First-principles data

r²SCAN run on Ga₂Al₂AsSb₃ [P1, No. 1], neutral Ga on the Al site (GaAl) (next to 1 As and 3 Sb), 32-atom cell, μ_i = μ_i(pure element) finished: formation enthalpy = 0.11 eV
r²SCAN run on Cs₂MgPb [Cmcm, No. 63], neutral Pb on the Mg site (PbMg), 32-atom cell, μ_i = μ_i(pure element) finished: formation enthalpy = 0.12 eV
HSE run on Sr₂MgS₃ [P3̄m1, No. 164], neutral S vacancy (VS) (next to 3 Mg and 3 Sr), 24-atom cell, μ_i = μ_i(pure element) (remark: doubtful: it includes the strain energy of another functional's geometry) finished: formation enthalpy = 4.73 eV
GGA-PBEsol run on Ga₇P₂As₄Sb [Cm, No. 8], neutral As on the Ga site (AsGa) (site 2 of 7), 42-atom cell, μ_i = μ_i(pure element) finished: formation enthalpy = 1.95 eV
PET-OMAD-S (machine-learned potential) run on ordered Cd₀.₅Zn₀.₅S [F4̄3m, No. 216], neutral S vacancy (VS) (next to 4 Cd), 32-atom cell, μ_i = μ_i(pure element) finished: formation enthalpy = 1.79 eV
HSE run on InNH₅OF₄ [P1̄, No. 2], neutral F vacancy (VF) (site 3 of 4), 24-atom cell, μ_i = μ_i(pure element) (remark: doubtful: it includes the strain energy of another functional's geometry) finished: formation enthalpy = 5.45 eV
BEEF-vdW run on MnSnSe₄ [C2/m, No. 12], neutral Sn vacancy (VSn), 36-atom cell, μ_i = μ_i(pure element) (remark: doubtful: it includes the strain energy of another functional's geometry) finished: formation enthalpy = 2.82 eV
r²SCAN run on Ge₂Si₃C₃ [Amm2, No. 38], neutral C vacancy (VC) (site 1 of 2), 32-atom cell, μ_i = μ_i(pure element) (remark: doubtful: it includes the strain energy of another functional's geometry) finished: formation enthalpy = -1.42 eV
GGA-PBEsol run on Ga₃Al₃N₅P [Pm, No. 6], neutral N vacancy (VN) (site 1 of 5), 24-atom cell, μ_i = μ_i(pure element) finished: formation enthalpy = 4.05 eV
optB88-vdW run on BaCu4Se3 [Cmcm], neutral Se vacancy (3-fold site), 32-atom cell, from the pure elements (remark: doubtful: it includes the strain energy of another functional's geometry) finished: formation enthalpy = 2.07 eV
r²SCAN+SOC run on Pd₈AgZn₂ [C2/m, No. 12], neutral Ag on the Pd site (AgPd) (site 1 of 4), 33-atom cell, μ_i = μ_i(pure element) (remark: doubtful: it includes the strain energy of another functional's geometry) finished: formation enthalpy = 0.12 eV
r²SCAN run on Y6SnP2S3 [P-1], neutral H interstitial, 36-atom cell, from the pure elements finished: formation enthalpy = 0.51 eV
PET-OMat-S (machine-learned potential) run on Sc₆Au₅Ga [C2/m, No. 12], neutral N in an interstitial position (Nᵢ), 36-atom cell, μ_i = μ_i(pure element) finished: formation enthalpy = -1.33 eV
HSE run on Ti2WIn [P4/mmm], neutral Ti vacancy, 32-atom cell, from the pure elements (remark: doubtful: it includes the strain energy of another functional's geometry) finished: formation enthalpy = 3.37 eV
MS-PBEl run on NiB [C2/c, No. 15], neutral H in an interstitial position (Hᵢ), 32-atom supercell, B-rich conditions (remark: doubtful: it includes the strain energy of another functional's geometry) finished: formation enthalpy = 1.37 eV
GGA-PBEsol run on In3AlSb4 [P-1], neutral H interstitial, 32-atom cell, from the pure elements finished: formation enthalpy = 0.69 eV
PET-OMAD-S (machine-learned potential) run on Sc₂ZrPd [P4/mmm, No. 123], neutral Pd on the Zr site (PdZr), 32-atom cell, μ_i = μ_i(pure element) finished: formation enthalpy = -0.97 eV
r²SCAN run on Ti₇MoCN₃ [Cm, No. 8], neutral Ti vacancy (VTi) (site 6 of 7), 36-atom cell, μ_i = μ_i(pure element) finished: formation enthalpy = 4.20 eV
r²SCAN+rVV10 run on La₄SbTe₇ [P4̄m2, No. 115], neutral La vacancy (VLa) (next to 9 Te), 24-atom cell, μ_i = μ_i(pure element) finished: formation enthalpy = 6.38 eV
MACE-MPA-0 (machine-learned potential) run on HfZr₃SeTe₇ [Pm, No. 6], neutral Te vacancy (VTe) (site 2 of 7), 24-atom cell, μ_i = μ_i(pure element) (remark: doubtful: it includes the strain energy of another functional's geometry) finished: formation enthalpy = 2.34 eV
MACE-MPA-0 (machine-learned potential) run on Ru₅CuAl₆ [Immm, No. 71], neutral N in an interstitial position (Nᵢ), 24-atom cell, μ_i = μ_i(pure element) finished: formation enthalpy = 1.08 eV
GGA-PBEsol run on GeAl₂O₄ [Ama2, No. 40], neutral Al on the Ge site (AlGe), 42-atom cell, μ_i = μ_i(pure element) finished: formation enthalpy = -1.05 eV
r²SCAN+rVV10 run on ScMnFe₄ [F4̄3m, No. 216], neutral Sc on the Fe site (ScFe), 24-atom cell, μ_i = μ_i(pure element) finished: formation enthalpy = 0.70 eV
HSE run on InGa₂Al₃As₆ [Pmm2, No. 25], neutral native As interstitial (Asᵢ), 24-atom cell, μ_i = μ_i(pure element) (remark: doubtful: it includes the strain energy of another functional's geometry) finished: formation enthalpy = 3.29 eV